Calculated properties

Formula & Symmetry & Functional & ε′(633 nm) & Absorptive part ε2 of the complex permittivity for 633 nm light \\
\hline
Sn2Al2Ca3 & Immm & r2SCAN & 13 & 18 \\
Pt5CaAs2 & Immm & r2SCAN & 1.8 & 19 \\